Calculated properties

- Al6PAs5 (space group Pm): DFT-PBEsol compression modulus 75 GPa
- zirconium carbide (space group Fm-3m, #225), cell parameters taken from TaC: DFT-PBEsol compression modulus 413 GPa [expt.: unstrained ZrC (NaCl type (B1), Fm-3m): bulk modulus 214.2 GPa (298 K, porous sample, density 6.118 g/cm3)]
- Zn2Cd2S3Se (space group P3m1, #156): DFT-r2SCAN compression modulus 64 GPa
- MgZnSe2 (space group P3m1): SevenNet-l3i5 (machine-learned potential) compression modulus 49 GPa
- SnPb2SSe2 (space group Immm, #71): DFT-PBE compression modulus 48 GPa
- NiFe3 (space group Pm-3m, #221), cell parameters taken from Fe3Pd: EAM (force field) compression modulus 78 GPa
- BiLi (space group P4/mmm, #123): PET-MAD-S 1.6 (machine-learned potential) compression modulus 36 GPa
- Al2In4P5Sb (space group Cm, #8): PET-MAD-S 1.6 (machine-learned potential) compression modulus 64 GPa
- AlBN2 (space group P3m1, #156): MACE-MPA-0+D3(BJ) (machine-learned potential) compression modulus 232 GPa
- Cd2BaP2 (space group P-3m1, #164): PET-OMAD-S (machine-learned potential) compression modulus 54 GPa
- osmium (space group P63/mmc, #194): DFT-r2SCAN compression modulus 439 GPa [expt.: bulk modulus 418 GPa (hcp)]
- Al2PdNi (space group P21/m, #11): SevenNet-0 (machine-learned potential) compression modulus 152 GPa
- Cu2AgTi (space group Fm-3m, #225): PET-OMat-S (machine-learned potential) compression modulus 129 GPa
- AlInGa2Sb4 (space group P3m1, #156): MACE-MPA-0 (machine-learned potential) compression modulus 47 GPa
- Ga4TeSe2S (space group R3m): PET-OMat-S+D3(BJ) (machine-learned potential) compression modulus 30 GPa
- AlSc3YN5 (space group R3m, #160): PET-MAD-S 1.6 (machine-learned potential) compression modulus 193 GPa
- Al3GaH12 (space group R-3m): DFT-r2SCAN compression modulus 37 GPa
- In3PAsSb (space group P3m1): DFT-PBEsol compression modulus 53 GPa
- Mg3SSeTe (space group Imm2, #44): MACE-MPA-0 (machine-learned potential) compression modulus 47 GPa
- BiAuCs2I6 (space group P4/mmm, #123): MACE-MPA-0 (machine-learned potential) compression modulus 15 GPa
- Ti2Zr3HfN6 (space group Amm2, #38): MACE-MPA-0 (machine-learned potential) compression modulus 265 GPa
- Ti3ScC4 (space group Cmmm, #65): MACE-MPA-0 (machine-learned potential) compression modulus 219 GPa
- α-chromium: AM05 compression modulus 296 GPa [expt.: bulk modulus 160.2 GPa]
- SrBaPCl (space group P4/mmm, #123): DFT-r2SCAN compression modulus 39 GPa